Calculated properties

- MnF2 (manganese fluoride) [P-31m]: r2SCAN meta-GGA energy of formation -2.86 eV per atom [experiment: MnF2 (P42/mnm): formation enthalpy -803 kJ/mol, or -2.77 eV/atom (298 K)]